Calculated properties

Compound  Space group  Case  Functional  Remark  Result  experiment
Ca3Si3O8(OH)2  P-1  electrons  HSE06 + SOC  -  absolute Seebeck coefficient S(T = 900 K) at doping level N = 1e+18 cm⁻³ -541 μV K⁻¹; absolute Seebeck coefficient S(T = 900 K) at doping level N = 1e+19 cm⁻³ -344 μV K⁻¹; absolute Seebeck coefficient S(T = 900 K) at doping level N = 1e+20 cm⁻³ -161 μV K⁻¹  -
Ba6HfO8  Fm-3m  free holes  r2SCAN + SOC  -  peak τ-scaled power factor σS²/τ at room temperature 27 ×10¹⁰ W/(m K² s); peak τ-scaled power factor σS²/τ at 600 K 43 ×10¹⁰ W/(m K² s); peak τ-scaled power factor σS²/τ at 900 K 48 ×10¹⁰ W/(m K² s)  -
Hg2NpO4  P-1  at 300 K  r2SCAN+rVV10  -  phonon thermal conductivity (κph) 2.8 W/m-K; κ_lat without phonon-isotope scattering 2.8 W/m-K; lattice thermal conductivity κL for 100 nm grains 2.4 W/m-K; lattice thermal diffusivity 1.3 mm²/s; constant-volume volumetric heat capacity ρc_v 2.14 MJ/(m³ K); heat-capacity-weighted relative anharmonic linewidth (% of phonon frequency) 3.5  -
Ti3SiC2  P63/mmc  -  r2SCAN  -  αV/3 at room temperature 7.1 ppm/°C; mean CLTE, 300 K to 1000 K 8.5 ppm/°C; mean linear CTE at room temperature (full QHA) 7.3 ppm/°C; average Gruneisen parameter at room temperature 1.55; (∂P/∂T)_V at room temperature 4.0 MPa/K; ΔVZP/V_static 0.69 % of volume  linear thermal expansion coefficient = 9.2 10⁻⁶/K
ordered Rb0.5Li0.5Br  Cmcm  free holes  r2SCAN + SOC  -  peak τ-scaled power factor σS²/τ at room temperature 20 ×10¹⁰ W/(m K² s); peak τ-scaled power factor σS²/τ at 600 K 30 ×10¹⁰ W/(m K² s); peak τ-scaled power factor σS²/τ at 900 K 33 ×10¹⁰ W/(m K² s)  -
half-Heusler TiPtGe  F-43m  -  r2SCAN  -  high-frequency dielectric constant 17.4; lattice contribution to the static dielectric constant 5.01; refractive index (RI) 4.18; n_max − n_min 0.000; sub-bandgap reflectance 0.377; electronic dipole polarizability 10.6 Å³ per formula unit  -
Ba3SrZn2W2O12  R3m  -  r2SCAN  signs depend on the cell's orientation  d15 coefficient 1.7 pC/N; d22 coefficient 1.7 pC/N; d31 coefficient 1.0 pC/N; d33 coefficient -1.6 pC/N  -
InGa2As3  Cc  -  r2SCAN+rVV10 and r2SCAN  -  largest squared electromechanical coupling factor for thickness-shear vibration 0.4 %; largest effective transverse piezoelectric coefficient of a clamped film 0.16 C/m2; maximum harvesting FOM (e31,f)²/(ε_0ε_r) 0.19 GPa  -
Sr4HfO6  R-3c  -  r2SCAN  -  highest polar LO phonon frequency 562 1/cm  -
CsCuS4  P212121  free holes  r2SCAN + SOC  The holes are so heavy that they may hop rather than move in bands, which the calculation assumes  absolute Seebeck coefficient S(T = 300 K) at doping level N = 1e+18 cm⁻³ 749 μV K⁻¹; absolute Seebeck coefficient S(T = 300 K) at doping level N = 1e+19 cm⁻³ 550 μV K⁻¹; absolute Seebeck coefficient S(T = 300 K) at doping level N = 1e+20 cm⁻³ 353 μV K⁻¹; absolute Seebeck coefficient S(T = 300 K) at doping level N = 1e+21 cm⁻³ 160 μV K⁻¹  -
HoAuIn  P-62m  -  r2SCAN  -  resistivity ρa at room temperature 110 micro-ohm cm; resistivity ρc at room temperature 17 micro-ohm cm  -
InAlS3  Cmc21  -  r2SCAN+rVV10  -  specific heat capacity at constant volume cV (T = 298 K) 0.465 J/g·K  -
NaScSi2O6 pyroxene  -  temp. 600 K  r2SCAN  -  single-grain lattice thermal conductivity κl (a axis, 100 nm grain) 2.1 W/m-K; lattice thermal conductivity κL of an individual 100 nm crystallite along the b axis 2.0 W/m-K; intragrain lattice thermal conductivity along c for a grain size of 100 nm 3.8 W/m-K  -
PtIn6Ga2O8  Fm-3m  -  r2SCAN  -  average on-site IFC (Pt) 356 N/m; average on-site IFC (In) 189 N/m; average on-site IFC (Ga) 291 N/m; average on-site IFC (O) 171 N/m  -
Y2MnCrO6  P21/c  -  r2SCAN+U  -  rms vibrational amplitude of Y in the a direction at 298 K 0.068 Å; b-axis RMS displacement of Y at 298 K 0.066 Å; Y c-axis RMS displacement at 298 K 0.061 Å; rms vibrational amplitude of Mn in the a direction at 298 K 0.058 Å; b-axis RMS displacement of Mn at 298 K 0.057 Å; Mn c-axis RMS displacement at 298 K 0.061 Å  -
RhPSe  P213  -  r2SCAN  -  temperature derivative of the conduction band minimum energy at room temperature without thermal expansion -0.13 meV/K; zero-point shift ΔE_CBM excluding lattice expansion -26 meV; CBM renormalization at room temperature without thermal expansion -49 meV  -
BeSnP2  I-42d  free holes  HSE06 + SOC  -  peak τ-scaled power factor σS²/τ at room temperature 11 ×10¹⁰ W/(m K² s); peak τ-scaled power factor σS²/τ at 600 K 37 ×10¹⁰ W/(m K² s); peak τ-scaled power factor σS²/τ at 900 K 69 ×10¹⁰ W/(m K² s)  -
PdB2O4  I-42d  -  r2SCAN  signs depend on the cell's orientation  ionic contribution to the Pockels coefficient r41 0.00 pm/V; ionic contribution to the Pockels coefficient r63 -0.08 pm/V  -
glaserite-type K3HoV2O8  -  -  HSE06  -  high-frequency dielectric constant 3.04; refractive index (RI) 1.74; n_max − n_min 0.001; sub-bandgap reflectance 0.073; electronic dipole polarizability 21.9 Å³ per formula unit  -
CuAlZrS4  Imma  -  HSE06 + SOC  -  intrinsic Seebeck coefficient along the a axis at 600 K -321 μV K⁻¹; intrinsic Seebeck coefficient along the a axis at 900 K -218 μV K⁻¹; intrinsic Seebeck coefficient along the b axis at 600 K -239 μV K⁻¹; intrinsic Seebeck coefficient along the b axis at 900 K -152 μV K⁻¹; thermopower S (undoped, c direction, 600 K) 90 μV K⁻¹; thermopower S (undoped, c direction, 900 K) 146 μV K⁻¹  -
ScCrS3  R-3  at 300 K  r2SCAN  -  cutoff frequency for 50% of the phonon heat transport 74 1/cm; cutoff frequency for 90% of the phonon heat transport 191 1/cm  -
Nb(AsF6)F4  P-1  -  HSE06  -  high-frequency dielectric constant 2.05; refractive index (RI) 1.43; n_max − n_min 0.023; sub-bandgap reflectance 0.031; electronic dipole polarizability 10.2 Å³ per formula unit  -
Nb2InC MAX phase  P63/mmc  -  r2SCAN  -  Nb c-axis RMS displacement at 298 K 0.054 Å; u_rms of Nb perpendicular to c at 298 K 0.056 Å; In c-axis RMS displacement at 298 K 0.062 Å; u_rms of In perpendicular to c at 298 K 0.083 Å; C c-axis RMS displacement at 298 K 0.069 Å; u_rms of C perpendicular to c at 298 K 0.063 Å  -
LaSbO4  P21/c  electrons  HSE06 + SOC  -  absolute Seebeck coefficient S(T = 600 K) at doping level N = 1e+18 cm⁻³ -498 μV K⁻¹; absolute Seebeck coefficient S(T = 600 K) at doping level N = 1e+19 cm⁻³ -302 μV K⁻¹; absolute Seebeck coefficient S(T = 600 K) at doping level N = 1e+20 cm⁻³ -128 μV K⁻¹  -